First-principles data

| Compound | Symmetry | Method | Remark | Formation energy per atom [eV per atom] |
|---|---|---|---|---|
| V3WRu2 | P4/mmm | HSE06 | doubtful: it includes the strain energy of another functional's geometry | -0.34 |
| orthorhombic Sn3GeO8 | Immm | PBEsol | - | -1.71 |
| SnPt2SSe5 | P3m1 | optB88-vdW | - | -0.35 |
| hexagonal Ti3FeIrGa3 | P-6 | r2SCAN | - | -0.53 |
| tetragonal ScCuRhSi2 | I-4m2 | PBEsol | - | -0.78 |
| AgCaAsO4 | I-4 | HSE06 | - | -1.65 |
| tetragonal LiAgSO4 | I-4 | TM | - | -1.40 |
| tetragonal HgGa2Se4 | P-42m | PET-OMat-S (machine-learned potential) | - | -0.48 |